formula; space group; method; remark; ΔH_f [eV/atom]
Ga2Mg4BaSi; P4/mmm; PET-MAD-S 1.6 (machine-learned potential); -; -0.31
CuSc5S8; F-43m; r²SCAN; -; -1.99
Li2Cs3Br5; Imm2; AM05; -; -1.87
HgAg2SiSTe3; Cm; MACE-MPA-0 (machine-learned potential); -; -0.18
Ga2Al2N3Sb; Cm; BLYP; doubtful: it includes the strain energy of another functional's geometry; -0.30
Au3CaSr2Si6; C2/m; LDA; -; -0.41
Sb3Se2; I4/mmm; r2SCAN+rVV10; -; 0.18
ZnCaCl4; I4_1/a; PET-MAD-S 1.6 (machine-learned potential); -; -2.06
Al2IrV; P4/mmm; LDA; -; -0.49
Ba3Sr4O7; Immm; PBEsol; -; -2.69
AgMgBa; P4/nmm; r²SCAN; -; -0.19
In2AgAuCu; P3m1; MACE-MPA-0 (machine-learned potential); -; -0.04
AlInZnTe4; I-4; PET-MAD-S 1.6 (machine-learned potential); -; -0.56
RuPdCaGe2; I-4m2; r²SCAN; -; -0.67
InSc8; I4/mmm; rev-vdW-DF2; doubtful: it includes the strain energy of another functional's geometry; -0.09
MoWTa; Amm2; WC; doubtful: it includes the strain energy of another functional's geometry; -0.11